crystal & case & functional & remark & activation barrier with respect to the separately adsorbed reactants [eV] \\
\hline
surface step MoO₂F₂* + B* → MoO₂F* + BF* on an Mo(110) slab carrying 23.2 preadsorbed B atoms per nm² & 1.12 nm² cell & RPBE//rev-vdW-DF2 & - & 0.77 \\
reaction Ru(tmm)(CO)3* + O* → Ru(tmm)(CO)2* + CO2* on Ru(0001) & tmm: trimethylenemethane & r²SCAN+rVV10//rev-vdW-DF2 & the same calculation in rev-vdW-DF2 missed its lab check; only an estimate, as no saddle converged & 1.67 \\